When an O atom (bonded to 4 In; 2.80 Å from the defect) at interstitial H (charge +1; as a hydroxyl; nearest metals Zn at 2.4 Å, In at 2.6 Å, In at 2.7 Å, In at 2.8 Å and Zn at 2.8 Å) in amorphous indium-zinc oxide (5:1 In:Zn) is calculated with r2SCAN meta-GGA (remark: such values missed their lab check; a learned potential made the glass), the quadrupole coupling C_Q of ¹⁷O is 3.87 MHz and the field-gradient asymmetry η is 0.66.